TiAl3 (I4/mmm), interstitial C, most stable site, C next to 4 Al and 2 Ti / DFT-r2SCAN / shortest C-Al interatomic distance: 1.99 Å / shortest C-Ti interatomic distance: 2.02 Å / d(C–nearest ideal Ti site): 1.91 Å
interstitial C at the asymmetric 31° grain boundary (-5 -3 4)/(-3 2 1) in θ-CuAl2, site ranked 31 of 95 from the most stable by a learned potential, 0.91 solute atoms per nm² / DFT-r2SCAN / d_min(C-Al): 2.01 Å / Voronoi atomic volume at the carbon solute: 10.3 Å^3